DFT results

compound & space group & theory & result \\
\hline
Be2Ge2As3P & C2 & r²SCAN & κ$_L$ along the highest-κ direction at 300 K (r2SCAN, BTE) 41.74 W/mK \\
GaTa$_2$C MAX phase & P6$_3$/mmc & r²SCAN & B$_0$ 211 GPa \\
K$_2$TeSe$_3$ & P2$_1$/c & r²SCAN+rVV10 & G 6 GPa; tensile modulus 16 GPa \\
Cd$_2$Hg$_2$TeSe$_3$ & C2 & HSE06 & computed lowest direct bandgap 0.65 eV \\
Zn$_3$Au$_3$Ag$_2$(104) & P4mm & PBEsol & surface formation energy 1.00 J/m² \\
wurtzite-stannite ZnCu$_2$GeS$_4$(010) & Pmn2$_1$ & r²SCAN+rVV10 & ionization energy 5.07 eV \\
Mo$_2$Ba$_3$O$_7$ & I4/mmm & HSEsol & maximum local magnetic moment 0.90 μ_B; saturation magnetisation μ_0M_s 0.00 T \\
Pd5Al2 & Cccm & r²SCAN & E$_f$ -0.68 eV atom⁻¹ \\
scheelite-type HfGeO$_4$ & - & Boltzmann equation in the hybrid HSE06 & HSE06 BTE fraction of phonon thermal conductivity arising from intermode tunneling at 300 K 3.01 %; HSE06 Boltzmann-transport lattice thermal conductivity anisotropy (highest/lowest direction) at 300 K 1.43; lattice contribution to the thermal conductivity at 300 K, minimized over direction (Boltzmann equation, HSE06 hybrid functional) 9.59 W/mK; mean relative phonon linewidth at 300 K (HSE06) 1.1 %; κ$_l$,avg (HSE06, T = 300 K) 12.36 W/mK \\
Al$_4$Fe$_2$Si$_5$O$_{18}$ & Cccm & PBEsol+DMFT at 600 K with no U on the anions & photon energy at α = 5 × 10⁴ cm⁻¹ for an insulator in DMFT 6.2 eV; DMFT absorption coefficient at 633 nm 0.0 per μm; reflectance at a wavelength of 633 nm from dynamical mean-field theory 6 %; energy gap of the paramagnetic state in the DFT+DMFT calculation of optical properties 2.8 eV; solar-weighted absorptance of the 200-nm-thick insulator film from dynamical mean-field theory 0.00 % \\
RaCa2Y6O12 & P-6 & r²SCAN & G 65 GPa; tensile modulus 166 GPa \\
Ag$_8$Se & I4/mmm & r²SCAN+rVV10 & G 26 GPa; tensile modulus 73 GPa \\